Calculated properties

[HSE06] GaAgMg2Te4 [No. 121], +1.5% uniaxial strain along [001]: avg. transverse strain εT = -0.575 %
[r2SCAN+D3(BJ)] Sn2TiSe6 [No. 12], -3.6% uniaxial strain along [010]: average volume per atom = 24.7 Å3/atom
[r2SCAN] PdLaSi [No. 187], +2.4% uniaxial strain along [1-100]: mean density of states in a window of roughly ±0.2 eV centred on EF = 0.718 states/eV per atom, average electron speed at the Fermi level = 3.956 10⁵ m/s, E_strained − E_unstrained = 3.420 meV per atom, tension-positive uniaxial stress = 1.915 GPa
[HSE06] BaSr3Br4I4 [I4mm]: calculated band gap = 4.75 eV